{"formula": "Na3Ba3AsSb2", "sg": "P-62m", "case": "(10-10) surface, 7.2 Å film", "xc": "DFT (PBEsol)", "E_vac − E_CBM [eV]": 2.63}